We ran the Bethe-Salpeter equation (on r2SCAN's bands) on Li2BeCl4 (space group Pnma, #62) and found that its BSE binding energy of the lowest singlet exciton is 0.944 eV, its energy of the first bright exciton relative to the lowest singlet exciton is 65 meV, its energy difference ΔE between the first non-dark singlet state and the lowest singlet state is 65 meV, its total oscillator strength per unit volume of the lowest-energy bright exciton is 4.92 per nm³, its oscillator strength f of the lowest-energy bright exciton, maximized over light polarization is 14.7 per nm³ and its singlet–triplet exchange splitting of the lowest exciton is 244.3 meV.

When InI2 (space group Pnna) is calculated with the Bethe-Salpeter equation (on r2SCAN's bands), the BSE binding energy of the lowest singlet exciton is 0.228 eV, the energy difference ΔE between the first non-dark singlet state and the lowest singlet state is 49 meV and the singlet–triplet exchange splitting of the lowest exciton is 25.2 meV.

We ran the Bethe-Salpeter equation (on r2SCAN's bands) on LiF (lithium fluoride) and found that its BSE binding energy of the lowest singlet exciton is 2.361 eV, its energy of the first bright exciton relative to the lowest singlet exciton is 0.000 meV, its energy difference ΔE between the first non-dark singlet state and the lowest singlet state is 0.000 meV, its total oscillator strength per unit volume of the lowest-energy bright exciton is 31.49 per nm³, its oscillator strength f of the lowest-energy bright exciton, maximized over light polarization is 31.5 per nm³ and its singlet–triplet exchange splitting of the lowest exciton is 407.2 meV. As measured, it has an exciton binding energy of 1600 meV, or 1.6 eV.